Zr2Rh2Sn [P4/mbm]; DFT (r2SCAN); shear modulus: 51.5 GPa; Young's modulus: 139 GPa; Poisson ratio: 0.35; density: 9.03 g/cm³; hydrostatic bulk modulus: 158 GPa; universal anisotropy index: 0.14